{"compound": "an NbOI2-type monolayer of NbOI2", "system": "at -1% biaxial strain, relaxed from a polar start", "method": "DFT-LDA", "remark": "not checked against measurements; it has no polar well", "M–O chain-axis lattice parameter [angstrom]": 3.795, "lattice parameter along the halide-bridged direction [angstrom]": 7.328, "out-of-plane distance Δz between the two surface atomic planes [angstrom]": 4.55, "metal dimerization, long minus short metal-metal distance across the halogen bridges [angstrom]": 1.213, "2D stress σ along the M–O–M chain axis, positive for tension [N/m]": -2.75, "2D stress along the halogen-bridging direction, tension positive [N/m]": -0.74}